Simulation summary

H adlayer on the Cu(111) surface, surface cell area 0.9 nm²
functional: rev-vdW-DF2
work function (15.5 per nm²): 5.10 eV
mean Bader charge per adsorbate (15.5 per nm²): -0.25 e
work function (17.7 per nm²): 5.02 eV
mean Bader charge per adsorbate (17.7 per nm²): -0.24 e

Co (space group P63/mmc), free-standing 1.19 nm thick (0001) film, 6 atomic layers
functional: r2SCAN on rescaled PBEsol geometries
remark: this method missed its lab check on elements' work functions
work function: 4.96 eV

bare Mo(110), full inhibitor layer of 2,2,6,6-tetramethyl-3,5-heptanedione (enol) (bound by Hthd → C11H19O2* + ½ H2), 1.54 nm² cell, 1.3 molecules per nm²
functional: r2SCAN+rVV10
work function: 3.37 eV

single Mo atom on a pristine graphene monolayer without a substrate, adsorption site, 72-atom periodic sheet
functional: r2SCAN+rVV10
work function (on the atom's side): 4.17 eV

Ag (space group Fm-3m), free-standing 1.31 nm diameter [111] nanowire, 55 atoms per repeat
functional: PBEsol on rescaled r2SCAN geometries
remark: this method missed its lab check on elements' work functions
work function: 4.29 eV

Pd2Si (space group P-62m), free-standing 0.55 nm thick (0001) film, 3 atomic layers, both faces Pd/Si-terminated and cut 1.75 Å above the next Pd/Si layer
functional: PBEsol on rescaled r2SCAN geometries
remark: this method missed its lab check on elements' work functions
work function: 4.62 eV

pseudomorphic vanadium on a single layer of MoS$_{2}$, 1 atomic layer
functional: r2SCAN+rVV10
work function: 3.87 eV
shortest distance from the first layer to substrate S: 2.30 Å
Bader charge per atom of the first layer: 0.74 e
magnitude of the top layer's Hirshfeld spin moment per atom: 2.21 μB
top layer's d-band centre relative to the Fermi level: 0.34 eV

pseudomorphic iridium on rhodium (111), 3-monolayer film
functional: r2SCAN+rVV10
remark: the slab's magnetism may be an artefact
work function: 5.62 eV
shortest distance from the first layer to substrate Rh: 2.70 Å
Bader charge per atom of the first layer: -0.04 e
magnitude of the top layer's Hirshfeld spin moment per atom: 0.00 μB
top layer's d-band centre relative to the Fermi level: -2.41 eV

SiH$_{3}$ adlayer on the Si-terminated Mo$_{5}$Si$_{3}$(110) surface, surface cell area 1.01 nm²
functional: rev-vdW-DF2
work function (1.0 per nm²): 4.89 eV
mean Bader charge per adsorbate (1.0 per nm²): -0.20 e
work function (2.0 per nm²): 4.84 eV
mean Bader charge per adsorbate (2.0 per nm²): -0.19 e
work function (3.0 per nm²): 4.79 eV
mean Bader charge per adsorbate (3.0 per nm²): -0.19 e

RuSi (space group Pm-3m), free-standing 0.81 nm diameter [100] nanowire, 12 atoms per repeat, as Ru6Si6
functional: r2SCAN
remark: this method missed its lab check on elements' work functions; magnetic here, unlike the bulk, perhaps spuriously
work function: 4.46 eV

single Pt adatom on a free-standing pristine 1H-TaS$_{2}$ monolayer, adsorption site, 48-atom periodic sheet
functional: rev-vdW-DF2
work function (on the atom's side): 5.74 eV

pseudomorphically strained Cu thin film on face-centered cubic Co(110), 2-monolayer film
functional: r2SCAN+rVV10
work function: 4.30 eV
shortest distance from the first layer to substrate Co: 2.52 Å
Bader charge per atom of the first layer: -0.08 e
magnitude of the top layer's Hirshfeld spin moment per atom: 0.03 μB
top layer's d-band centre relative to the Fermi level: -2.50 eV

TiN (100) surface, bare before adsorption, with 16.8 × 10¹⁴ F atoms/cm² adsorbed, 0.71 nm² surface cell
functional: rev-vdW-DF2//r2SCAN+rVV10
remark: a rebuilt layer, which a real surface needn't reach; the slab may be too thin
work function: 5.95 eV
change in work function from the unmodified surface: 2.76 eV

W (space group Im$\bar{3}$m), freestanding 0.94-nm-diameter nanowire oriented along the [111] direction, periodic cell containing 12 atoms
functional: PBEsol on rescaled r2SCAN geometries
remark: this method missed its lab check on elements' work functions
work function: 4.52 eV

pseudomorphic rhenium on hafnium (0001), 3-monolayer film
functional: r2SCAN+rVV10
remark: the slab's magnetism may be an artefact
work function: 4.77 eV
shortest distance from the first layer to substrate Hf: 2.79 Å
magnitude of the top layer's Hirshfeld spin moment per atom: 0.00 μB
top layer's d-band centre relative to the Fermi level: -0.94 eV

an adlayer of Cp on Al/Rh-terminated RhAl(110), 1.77 nm² cell
functional: rev-vdW-DF2
work function (0.6 per nm²): 4.60 eV
mean Bader charge per adsorbate (0.6 per nm²): -0.66 e
work function (1.1 per nm²): 4.25 eV
mean Bader charge per adsorbate (1.1 per nm²): -0.70 e
work function (1.7 per nm²): 4.10 eV
mean Bader charge per adsorbate (1.7 per nm²): -0.64 e